Simulation summary

Q: What does r2SCAN give for Zr3Rh2PdIn2Al [Amm2, no. 38]?
A: The C44 is 57.0 GPa, the C55 is 74.7 GPa and the C66 is 74.6 GPa.

Task: estimate the r2SCAN result for Hg2CdO2(SO4) [P-1, no. 2].
Answer: C45 1.4 GPa, C46 -2.7 GPa and C56 -2.6 GPa

Q: What does r2SCAN give for intermetallic La2Ru2Zn15 [R-3m, no. 166]?
A: The C11 is 179 GPa, the C12 is 58.2 GPa, the C13 is 66.2 GPa, the C33 is 145 GPa, the C44 is 48.4 GPa and the C14 is -2.7 GPa.

Q: What does r2SCAN give for Hf2TiNi2Rh2As4 [Pm]?
A: The C44 is 76.7 GPa, the C55 is 66.1 GPa, the C66 is 69.2 GPa, the C15 is -15.3 GPa, the C25 is 1.0 GPa and the C35 is -12.5 GPa.

Task: estimate the r2SCAN+U+rVV10 result for tantalum vanadium fluoride (Ta2VF12) [P-1, no. 2].
Answer: C11 37.8 GPa, C12 12.2 GPa, C13 12.3 GPa, C22 55.2 GPa, C23 17.9 GPa and C33 37.4 GPa

Q: What does r2SCAN+U give for cobalt iron fluoride (Co2FeF8) [Fmm2, no. 42]?
A: The C11 is 237 GPa, the C12 is 69.3 GPa, the C13 is 105 GPa, the C22 is 243 GPa, the C23 is 73.5 GPa and the C33 is 132 GPa.

Task: estimate the r2SCAN+U result for Mn4SnH2Si4B2O18 [P-1, no. 2].
Answer: C11 268 GPa, C12 75.5 GPa, C13 75.9 GPa, C22 175 GPa, C23 85.8 GPa and C33 171 GPa

Task: estimate the r2SCAN result for intermetallic ZrMn6Fe6 [Cm, no. 8].
Answer: C44 67.5 GPa, C55 100 GPa, C66 68.6 GPa, C15 -1.5 GPa, C25 -7.4 GPa and C35 -2.5 GPa